{"compound": "HfTiO4 (hafnium titanate)", "space_group": "Pmmm", "system": "[010] axis strained uniaxially by +1.5%", "method": "PET-OMat-S (machine-learned potential)", "volume [Å³ per atom]": 12}